barium tetragermanate-type BaSi₄O₉ (P321), aluminum on the silicon site, 1a site (0, 0, 0), most favorable growth conditions for the defect by r2SCAN with HSE06 band edges => formation energy with Fermi level in mid gap -0.50 eV
AuAsS (Pca2₁), bromine on the sulfur site, Δμ at the growth limit of lowest defect ΔHf by r2SCAN+rVV10 with HSE06 band edges => formation energy with Fermi level in mid gap 1.77 eV
NbLaCa₂O₆ (R3), zirconium on the lanthanum site by r2SCAN with HSE06 band edges (remark: further charges may be stable) => emission width at 300 K (hole capture at charge 0) 0.68 eV
Hf₃Ba₄O₁₀ (I4/mmm), vacant barium site, 4e (0, 0, 0.3) by r2SCAN with HSE06 band edges (remark: further charges may be stable) => unpaired electrons (charge +2) 0.00, unpaired electrons (charge -1) 1, unpaired electrons (charge -2) 0.00
zinc blende Si₀.₅Ge₀.₅, gallium–fluorine complex (Ga_Si–Fᵢ), ordered alloy by hybrid DFT (HSE06) (remark: Ga_Si–F_i can rearrange into a lower defect; shallow levels aren't counted) => lowest stable charge -2 e
AlFeLa₂O₆ (R3̄), (101̄4)-oriented surface, terminated by 2 O over La₂FeAlO₂, from the bulk band edges by r2SCAN+U => ionization energy 6.25 eV
Ho₃PON₄ (I4/mcm), (112)-oriented surface, terminated by half a layer of P₂O₂ over N, from the bulk band edges by hybrid DFT (HSE06) (remark: 4f levels left out) => ionization energy 4.84 eV
yttrium orthoscandate (Ibca) by DFT (r2SCAN) => volume 13.4 Å³/atom
WMg₃O₆ (R3̄), (011̄2)-oriented surface, terminated by MgO₂ over Mg by DFT (r2SCAN) => tensile surface stress averaged over directions -1.5 N/m
YSc2In3Te6 (C2/m), (10-1) surface, ending in 2 Te over Te by r2SCAN+rVV10 => outer atoms move out from slab middle (Te) 0.06 Å
WSc₂O₆ (P4₂/mnm), scandium self-interstitial by hybrid DFT (HSE06) (remark: further charges may be stable) => transition level above valence band (+3/+2) 3.07 eV, transition level below conduction band (+3/+2) 0.86 eV, transition level above valence band (+2/+1) 3.41 eV, transition level below conduction band (+2/+1) 0.52 eV
silver sesquioxide (Fdd2), copper interstitial by r2SCAN with HSE06 band edges => transition level above valence band (+2/+1) 1.23 eV, transition level below conduction band (+2/+1) 0.52 eV, transition level above valence band (+1/0) 1.48 eV, transition level below conduction band (+1/0) 0.28 eV